Simulation summary

Calculations on hexagonal ordered W0.5Mo0.5SSe (space group P-6m2, No. 187) (-0.75% axial strain in the [1-100] direction) with GFN1-xTB (tight binding) yield a mh* (harmonic average over directions) of 1.064 m_0, an energy difference ΔE with respect to the unstrained lattice of 0.524 meV atom⁻¹ and a longitudinal stress in uniaxial tension (+) or compression (−) of -1.218 GPa.